DFT results

r²SCAN molecular dynamics run on a-InGaZnO4 dosed with 3.4 HF per nm², starting from the bare surface, recoil ejection of F from the surface, outward normal impulse on the fluorine atom, bound to 1 surface indium atom and recessed 0.90 Å from the highest atom, recoil energy 6.529 eV, one trajectory in a 1.16 nm² cell at 0 K (remark: the fragment may still share charge with the slab where its flight was stopped; a learned potential made the glass) finished: rise of the F (at 6.73 fs) = 0.54 Å, rise of the F (at 14.03 fs) = 1.07 Å, rise of the F (at 20.78 fs) = 1.51 Å, rise of the F (at 29.66 fs) = 2.02 Å, rise of the F (at 40.16 fs) = 2.55 Å, rise of the F (at 50.66 fs) = 3.03 Å